Computed values

According to r2SCAN molecular dynamics, the recoil ejection of In from the surface of In0.5Ga0.5As(110) surface without adsorbates (kick along the outward normal to the In atom, which has 3 In-As bonds to the surface and lies 0.71 Å below the highest atom, 1.46 nm² cell at 0 K, one trajectory after a recoil of 6.059 eV) has a restoring force F acting on the recoiling In atom at 147.81 fs of 0.89 eV/Å, a restoring force F acting on the recoiling In atom at 179.23 fs of 0.81 eV/Å, a restoring force F acting on the recoiling In atom at 208.63 fs of 0.62 eV/Å and a restoring force F acting on the recoiling In atom at 244.63 fs of 0.27 eV/Å.